Compound  Space group  System  Functional  Remark  Result
silicon carbide  F-43m, #216  O substituting for C at the C-core Lomer edge dislocation, Burgers vector 1/2⟨110⟩, line along ⟨110⟩, glide plane (001), core structure: 5/7 ring, one defect per 12.3 Å of line  HSE06 on r2SCAN geometries  not checked against measurements; the crystal between the cell's cores is strongly sheared  most stable charge state (at the core, Fermi level at mid-gap) 2 e; most stable charge state (in the bulk, Fermi level at mid-gap) 2 e; transition level above the bulk valence band (+2/+1, at the core) 1.57 eV; transition level above the bulk valence band (+1/0, at the core) 1.91 eV; transition level above the bulk valence band (+2/+1, in the bulk) 1.88 eV; transition level above the bulk valence band (+1/0, in the bulk) 2.18 eV
silicon  Fd-3m, #227  Mo interstitial at the vacancy-type Frank partial, Burgers vector 1/3⟨111⟩, line along ⟨110⟩, fault plane (111), core structure: 5/7 ring, with every atom fourfold, one defect per 15.4 Å of line  HSE06 on r2SCAN geometries  not checked against measurements  most stable charge state (at the core, Fermi level at mid-gap) 0.00 e; most stable charge state (in the bulk, Fermi level at mid-gap) 0.00 e; transition level above the bulk valence band (+1/0, at the core) 0.40 eV; transition level above the bulk valence band (+1/0, in the bulk) 0.31 eV
zinc oxide  P6<sub>3</sub>mc, #186  oxygen vacancy at the mixed (a+c) threading dislocation, Burgers vector 1/3⟨11-23⟩, line along [0001], glide plane (1-100), lowest core structure found, one defect per 10.4 Å of line  HSE06 on r2SCAN geometries  not checked against measurements  most stable charge state (at the core, Fermi level at mid-gap) 2 e; most stable charge state (in the bulk, Fermi level at mid-gap) 2 e; transition level above the bulk valence band (+2/0, at the core) 2.18 eV; transition level above the bulk valence band (+2/0, in the bulk) 1.62 eV